DFT results

Q: What does r2SCAN+rVV10 give for As8Te3 (No. 166)?
A: The product of resistivity and electron mean free path along the least favourable axis is 163 ×10⁻¹⁶ Ω m².

Task: estimate the r2SCAN result for RuMnGe4 (No. 140).
Answer: product of resistivity and electron mean free path along the least favourable axis 105 ×10⁻¹⁶ Ω m²

Task: estimate the r2SCAN result for Ta2NbC2 (C2/c).
Answer: product of resistivity and electron mean free path along the least favourable axis 26.4 ×10⁻¹⁶ Ω m²

Q: What does r2SCAN give for Co2Ta9S6 (P-62m)?
A: The product of resistivity and electron mean free path along the least favourable axis is 93.9 ×10⁻¹⁶ Ω m².

Q: What does r2SCAN give for Ir4MgLa2P3 (No. 115)?
A: The product of resistivity and electron mean free path along the least favourable axis is 27.6 ×10⁻¹⁶ Ω m².

Task: estimate the r2SCAN result for AlMo5Nb6 (No. 71).
Answer: product of resistivity and electron mean free path along the least favourable axis 14.2 ×10⁻¹⁶ Ω m²

Q: What does r2SCAN give for Ba2MgAg2 (P4/mbm)?
A: The product of resistivity and electron mean free path along the least favourable axis is 23.9 ×10⁻¹⁶ Ω m².

Task: estimate the r2SCAN+rVV10 result for SnTe2 (P63mc).
Answer: product of resistivity and electron mean free path along the least favourable axis 55.7 ×10⁻¹⁶ Ω m²